First-principles data

Within DFT (PBEsol), Ca2GeSe4Sn (space group P2/m) (-0.75% biaxial strain in the (001) plane) (remark: doubtful) is found to have a relative permittivity ε_r (electronic contribution, averaged over directions) of 10.48 and a long-wavelength index of refraction (isotropic average) of 3.238.